We ran DFT-PBEsol on BiSb (P6₃mc) and found that its mean Fermi velocity is 3.515 10⁵ m/s and its energy relative to the P2/m structure is 157.4 meV/atom. We ran WC on CoAg2Cu (Pmm2) (+3% biaxial strain in the (001) plane) (remark: doubtful) and found that its mean Fermi velocity is 2.572 10⁵ m/s.